Simulation summary

vdW-DF3-opt2 run on HoPd4Au2Pb (space group I4/mmm) finished: volume = 17.6 Å³/atom
HSE06 hybrid DFT run on Ca2H(BH4)3 (space group Cm) finished: calculated band gap = 5.35 eV
DD-r2SCANH with spin-orbit coupling run on RbKSiF6 (space group F-43m) finished: excess of the least direct gap over the band gap by DD-r2SCANH = 0.00 eV
HSE06 hybrid DFT run on Ni2Se (space group R-3m) finished: calculated band gap = 0.00 eV